When Ga₃BP₄ (space group R3m) is calculated with GW (G0W0@r2SCAN), the calculated minimum vertical band gap is 1.631 eV.
We ran evGW0@r2SCAN on In₈NP₇ (space group P4̄m2) and found that its calculated minimum vertical band gap is 0.429 eV.
We ran HSE on KCdF2Br (space group P4/mmm) and found that its calculated minimum vertical band gap is 4.721 eV and its reciprocal of the direction-averaged inverse hole effective mass is 0.685 m₀.
When GaB₂N₃ (space group P3m1) is calculated with GGA-PBEsol, the calculated minimum vertical band gap is 3.415 eV.
When TiP₂O₆F₂ (space group P3̄) is calculated with rVV10, the calculated minimum vertical band gap is 3.103 eV.
When BeCN₂ (space group I4̄m2) (+4.5% biaxial strain in the (001) plane) is calculated with DD-r2SCANH, the calculated minimum vertical band gap is 6.586 eV.
We ran OFR2 on Al₂AgS₃I (space group Cm) and found that its calculated minimum vertical band gap is 2.150 eV.
We ran DD-r2SCANH on ZrS₂ (space group P6₃mc) and found that its calculated minimum vertical band gap is 2.627 eV.